Computed values

Q: What does EV93 give for Cd6S5Te in R3?
A: The calculated smallest direct gap is 1.586 eV.

Q: What does vdW-DF give for MgSnSeTe in P6<sub>3</sub>mc (with the lattice vectors of CdSnSeTe)?
A: The calculated smallest direct gap is 1.331 eV.

Q: What does HSE06 hybrid DFT give for Li<sub>2</sub>Ba<sub>2</sub>BiSb in Imma (biaxial ε<sub>∥</sub> = -1%, (001) plane)?
A: The calculated smallest direct gap is 0.684 eV, the energy relative to the unstrained cell is 1.339 meV/atom and the mean in-plane stress, positive in tension is -0.622 GPa.

Q: What does SOGGA11-X give for ZrPdPb in F-43m (with the lattice vectors of TiPdPb)?
A: The calculated smallest direct gap is 2.760 eV.